[hybrid DFT (HSE06)] BN (boron nitride) [F-43m], substitutional Mg on the B site (Mg_B), net magnetization 1 μB (q = 0), 0 μB (q = -1) (remark: such values missed their lab check): effective vibrational energy ħΩ of the charge 0 state along the 0/-1 configuration coordinate = 97 meV, ΔE_rel at q = -1, initial geometry q = 0 = 0.46 eV, Huang-Rhys parameter for charge state -1, from the relaxed geometry of charge state 0 = 3.5, effective vibrational energy ħΩ of the charge -1 state along the 0/-1 configuration coordinate = 119 meV, FWHM at 0 K of the luminescence from electron capture by a centre of charge 0 = 0.61 eV